r2SCAN+rVV10 gives C₂H₈I₃NSn (Pna2₁, No. 33) a field gradient Vzz (N) of -1.13 ×10²¹ V/m², a field gradient's asymmetry (N) of 0.96, a quadrupole coupling size (N) of 0.557 MHz, a highest NQR line (N) of 0.551 MHz, a field gradient Vzz (Sn) of -3.16 ×10²¹ V/m² and a field gradient's asymmetry (Sn) of 0.06.

DFT-r2SCAN gives V₄AlSn intermetallic (Cmmm, No. 65) (remark: With all its spins parallel, the crystal lies 31 meV per spin above this order in r2SCAN, which is far less than in the model. So its spins don't follow the model, and none of these values can be relied on) a Curie Weiss temperature of -913 K.

DFT-r2SCAN gives Fe₆Ga₂C (iron gallium carbide) (P4/mmm, No. 123) an interband ε2 (3 eV) of 16 and an interband ε2 (5 eV) of 9.6.

DFT-r2SCAN gives La₂AuGe₂ (lanthanum gold germanide) (C2/m, No. 12) a calculated band gap of 0.00 eV.